Simulation summary

- Al3InAs4 (P-43m): PET-OMat-S+D3(BJ) (machine-learned potential) maximum zone-centre phonon frequency ω_max of the modelled cell 363.6 cm⁻¹
- Al2AsP (P-4m2): DFT (PBEsol) maximum zone-centre phonon frequency ω_max of the modelled cell 412.8 cm⁻¹, energy relative to the composition-weighted average of AlAs and AlP in their F4̄3m forms 6.867 meV atom⁻¹
- MgCd3S4 (Pm-3m): DFT-LDA maximum zone-centre phonon frequency ω_max of the modelled cell 279.5 cm⁻¹, energy relative to the composition-weighted average of CdS and MgS in their Fm3̄m forms 12.32 meV atom⁻¹
- Zn₄Se₃S (P4̄3m): PET-MAD-S 1.6 (machine-learned potential) maximum zone-centre phonon frequency ω_max of the modelled cell 280.5 cm⁻¹, energy relative to the composition-weighted average of ZnS and ZnSe in their F4̄3m forms 7.934 meV atom⁻¹
- InGa₂Al₃As₅P (Cm): GFN1-xTB (tight binding) maximum zone-centre phonon frequency ω_max of the modelled cell 407.3 cm⁻¹, energy relative to the composition-weighted average of InGa₂Al₃As₆ and InGa₂Al₃P₆ in their Cm forms -6.994 meV atom⁻¹
- Ca₄ClF₇ (P4̄3m): DFT (PBEsol) maximum zone-centre phonon frequency ω_max of the modelled cell 356.1 cm⁻¹
- In₅Al₃AsPSb₆ (Pm): DFT (PBEsol) maximum zone-centre phonon frequency ω_max of the modelled cell 365.4 cm⁻¹, energy relative to the composition-weighted average of In₅Al₃As₂Sb₆ and In₅Al₃P₂Sb₆ in their Pm forms 1.402 meV atom⁻¹
- Si₂SnGe (P31m): PET-OMat-S (machine-learned potential) maximum zone-centre phonon frequency ω_max of the modelled cell 432.2 cm⁻¹, energy relative to the composition-weighted average of SiGe and SiSn in their P6̄m2 forms 11.26 meV atom⁻¹
- zinc-blende CdTe (F-43m): PET-OMAD-S+D3(BJ) (machine-learned potential) maximum zone-centre phonon frequency ω_max of the modelled cell 161.2 cm⁻¹
- CsRbTl₂BrCl₅ (Imm2): MACE-MPA-0 (machine-learned potential) maximum zone-centre phonon frequency ω_max of the modelled cell 229.9 cm⁻¹
- Sn₃GeHf₂N₈ (Pm): PET-OMat-S (machine-learned potential) maximum zone-centre phonon frequency ω_max of the modelled cell 808.6 cm⁻¹
- AlBP2 (P-4m2): DFT (PBEsol) maximum zone-centre phonon frequency ω_max of the modelled cell 667.0 cm⁻¹
- Hf₂ZrTiO₈ (I4̄): DFT (PBEsol) maximum zone-centre phonon frequency ω_max of the modelled cell 735.3 cm⁻¹, energy relative to the composition-weighted average of Zr₃TiO₈ and Hf₃TiO₈ in their I4̄2m forms -0.009 meV atom⁻¹
- Cs2AgInCl2F4 (I4/mmm): PET-MAD-S 1.6 (machine-learned potential) maximum zone-centre phonon frequency ω_max of the modelled cell 449.8 cm⁻¹
- Si₃GeO₈ (P3): MACE-MPA-0 (machine-learned potential) maximum zone-centre phonon frequency ω_max of the modelled cell 1194 cm⁻¹
- Pb₂SeS (P4/mmm): DFT (PBEsol) maximum zone-centre phonon frequency ω_max of the modelled cell 101.8 cm⁻¹, energy relative to the composition-weighted average of PbS and PbSe in their Fm3̄m forms 12.96 meV atom⁻¹
- Mg₂CuZnO₄ (Pmmm): MACE-MPA-0 (machine-learned potential) maximum zone-centre phonon frequency ω_max of the modelled cell 465.6 cm⁻¹
- MoO₃ (P4/nmm): DFT (PBEsol) maximum zone-centre phonon frequency ω_max of the modelled cell 980.0 cm⁻¹
- V₂Fe₂BiAs (P4̄m2): AM05 maximum zone-centre phonon frequency ω_max of the modelled cell 346.5 cm⁻¹
- KTaO₃ (Amm2): DFT (PBE) maximum zone-centre phonon frequency ω_max of the modelled cell 886.1 cm⁻¹
- In₂AlGa₃As₆ (C2): PET-MAD-S 1.6 (machine-learned potential) maximum zone-centre phonon frequency ω_max of the modelled cell 342.4 cm⁻¹, energy relative to the composition-weighted average of InGa₂As₃ and InAl₂As₃ in their I4̄m2 forms 0.979 meV atom⁻¹
- Zn₂SeS (P2): r2SCAN meta-GGA maximum zone-centre phonon frequency ω_max of the modelled cell 322.0 cm⁻¹
- ZnCdSSe (Pm): DFT (PBE) maximum zone-centre phonon frequency ω_max of the modelled cell 271.4 cm⁻¹, energy relative to the composition-weighted average of Zn₂SSe and Cd₂SSe in their R3m forms 14.95 meV atom⁻¹
- Sr₂HfTiO₆ (I4/m): SevenNet-0 (machine-learned potential) maximum zone-centre phonon frequency ω_max of the modelled cell 793.0 cm⁻¹